First-principles data

Task: estimate the rev-vdW-DF2 on r2SCAN+rVV10 geometries result for one He atom in amorphous Si4O5N2 network (at one cell's lowest site, centred 2.92 Å from the nearest atom of the undisturbed glass, closest contact He to O 2.93 Å) (remark: not checked against measurements; a learned potential made the glass).
Answer: E_sol (vs. free gas, < 0 if bound) -0.06 eV

Q: What does r2SCAN meta-GGA give for N incorporated on the O sublattice neighboring N incorporated on the O sublattice (N_O–N_O) in monoclinic zirconia (charge +4, at a 3-fold site of O, C1 symmetry, local vibrational mode: the only one, mainly a stretch of N-N)?
A: The fraction of the mode's kinetic energy on one of the two N atoms of the defect is 0.50 and the fraction of the mode's kinetic energy on the other of the two defect N atoms is 0.50.

Q: What does HSE06 on r2SCAN geometries give for an O atom (bonded to 1 In, 1 Ga and 2 Zn; 2.99 Å from the defect) at an O vacancy (charge +2; the missing O was bonded to 1 In, 1 Ga and 1 Zn; nearest metals Zn at 2.1 Å, Ga at 2.4 Å, In at 2.5 Å, In at 3.0 Å and Zn at 3.0 Å) in amorphous In-Ga-Zn oxide (In:Ga:Zn = 4:2:3) (remark: such values missed their lab check; a learned potential made the glass)?
A: The ¹⁷O quadrupolar coupling constant C_Q is -2.61 MHz.

Task: estimate the r2SCAN+rVV10 result for one H2 molecule in amorphous MgSiO3 (at one cell's lowest site, centred 2.36 Å from the nearest atom of the undisturbed glass, closest contact H to O 2.32 Å, at rest) (remark: a learned potential made the glass).
Answer: highest harmonic vibrational wavenumber of the guest in the rigid glass 4290 cm⁻¹, harmonic vibrational frequency of the guest's 2nd highest mode with the glass atoms frozen 740 cm⁻¹, 3rd highest harmonic frequency of the guest (host atoms fixed) 570 cm⁻¹, ω_harm of the guest (4th highest mode, fixed host) 450 cm⁻¹, ω_harm of the guest (5th highest mode, fixed host) 310 cm⁻¹ and ω_harm of the guest (6th highest mode, fixed host) 230 cm⁻¹

Q: What does r2SCAN+rVV10 give for pseudomorphic Zn/MgO(100) with a clean substrate surface (3 monolayers)?
A: The work function (WF) is 4.39 eV, the d_min(first layer–O_sub) is 2.34 Å, the first-layer Bader charge per atom is -0.03 e and the absolute Hirshfeld spin moment per atom of the top layer is 0.00 Bohr magnetons.

Task: estimate the HSE06 at r2SCAN's lattice result for a C interstitial neighboring Ga incorporated on the Si sublattice (C_i–Ga_Si) in 4H-silicon carbide (4H polytype, charge -1, Cs symmetry, local vibrational mode: the 2nd highest of 2, in a phonon gap) (remark: its lab check passed, but had no case like this).
Answer: harmonic vibrational frequency 658 cm⁻¹

Q: What does r2SCAN+rVV10 give for a C atom (in C2F3O2; bonded to 3 F and C) of the adsorbed product of the step OH* + CF3COOH → O2CCF3* + H2O on hydroxyl-terminated MgO(111) with 13.1 bridging OH groups per square nanometer (coverage 1.09 per nm²) (remark: the product may have lower forms)?
A: The distance from C to its nearest bonded F neighbour is 1.33 Å, the largest bond length d(C–F) is 1.36 Å, the interatomic distance between bonded C atoms is 1.57 Å and the height above the topmost non-hydrogen atom of the adsorbate-free surface is 2.6 Å.

Q: What does r2SCAN+rVV10 with PBEsol's Born charges and ε∞ give for TiO2 (rutile phase, 8-f.u. supercell, 1 Ti replaced with Ge) ((110) film clamped to the lattice of SnO2, space group P1, the ideal rutile cell's axes a ≤ b, single domain at 0 K and fixed strain) (remark: this method missed its lab check; for one orientation of the dopants; the cell is polar, so this may be a frozen ferroelectric's response; undoped rutile TiO2 comes out much too soft)?
A: The secant permittivity along the film normal between ±1 MV/cm is 68.2, the field-induced polarization perpendicular to the film at 1 MV/cm, for the stiffer field polarity is 5.50 μC/cm2 and the out-of-plane W_st at 1 MV/cm (stiffer field polarity) is 2.71 J/cm³.

Task: estimate the HSE06 on r2SCAN geometries result for an O atom (bonded to 1 Ga and 3 Zn; to 1 Ga and 2 Zn without the defect; 3.17 Å from the defect) at an O vacancy holding one H (charge -1; as H on metal; the missing O was bonded to 2 Ga and 2 Zn; nearest metals Ga at 1.8 Å, Zn at 2.6 Å, Zn at 2.8 Å, Zn at 3.3 Å and Zn at 3.4 Å) in gallium zinc oxide (amorphous, 1 Ga per 2 Zn) (remark: such values missed their lab check; a learned potential made the glass; metals trap two of the electrons, and in HSE06 such forms are almost never as stable as charge +1; includes a lasting rearrangement of the glass).
Answer: ¹⁷O quadrupolar coupling constant C_Q 3.16 MHz

Q: What does r2SCAN on r2SCAN+rVV10 geometries give for a C atom (in C9H24HfN3; bonded to 3 H and C; 3.2 Å above the adsorbate-free surface's top heavy atom; one of 2 alike) of the adsorbed product of the step Hf(NEtMe)4 → Hf(NEtMe)3* + NEtMe* on bare α-Al2O3(0001) (coverage 0.73 per nm²) (remark: the product may have lower forms)?
A: The ground-state q_Bader(C) is 0.03 e, the final-state partial charge on C from Bader analysis, including the charge of the core hole is -1.10 e, the screening electrons gained by the adsorbate with the core hole (Bader count, which overstates charge transfer) is 0.12 and the initial-state ΔBE(C 1s) range across like atoms (max − min) is 0.23 eV.

Task: estimate the HSE06-D3(BJ)//r2SCAN+rVV10 result for the reaction C2H2(g) → C2H2* (addition to dangling bonds; one C atom bonds to each site) at the two atoms of one dimer (bare Si and bare Si) on otherwise H-covered Si(001)-2×1 (2.36 nm² cell) (remark: not checked against measurements).
Answer: E_ads before reaction (negative = bound) -0.54 eV and reaction energy with the separated reactants as the zero of energy, to the product -3.20 eV

Q: What does r2SCAN-D4/SMD//B3LYP-D4 give for the splitting of Si(OH)F2-OSiH3 (model cluster for SiO2) at its Si–O bond by aqueous HF with two etchant molecules taking part (3 further explicit waters, etchant at 1 mol/L, its parts already together, associative path) (remark: this method missed its lab check)?
A: The reactant-complex free energy at 25 °C, referenced to the free reactants is 21.1 kJ/mol, the first transition-state free energy referenced to the reactants at infinite separation (silicon–fluorine bond formation, 25 °C) is 30.4 kJ/mol, the Gibbs free energy at 25 °C of adduct intermediate Int1 referenced to the infinitely separated reactants is 8.8 kJ/mol, the ΔG‡ of TS2 (2 H transfers) measured from the separated reactants at 25 °C is 22.4 kJ/mol, the G(INT2, adduct) − G(separated reactants) at 25 °C is 26.3 kJ/mol and the Gibbs energy of the fourth transition state relative to the separated reactants (Si-F forms and H transfer, 25 °C) is 23.6 kJ/mol.